Computed values

Compound, Space group, System, Functional, Remark, net unpaired spin inside the atomic Voronoi polyhedron [electrons]
diamond cubic Si, Fd-3m, "C on Si's site next to Zn on Si's site, charge -1, spin 1/2, about Cs symmetry, nucleus: Si with 4 Si at 2.36 to 2.37 Å, 3.88 Å from the atom with the most spin, mean of 2 alike", PBEsol on HSE06 geometries, -, 0.015
4H-silicon carbide, "P63mc, hexagonal", "complex formed by the C vacancy and a P substitutional on C, 4H polytype, charge 0, spin 1/2, on the hexagonal site of C and the quasi-cubic site of C, about Cs symmetry, nucleus: Si with 3 C at 1.90 to 1.92 Å, with the most spin, mean of 2 alike", DD-PBE0 on HSE06 geometries, this charge is never the stable one, 0.222
monoclinic hafnia, "P21/c, monoclinic", "interstitial Ta atom, charge 0, spin 1/2, about C1 symmetry, nucleus: Hf with 7 O at 2.04 to 2.26 Å, 3.78 Å from the atom with the most spin", r2SCAN on HSE06 geometries, -, 0.004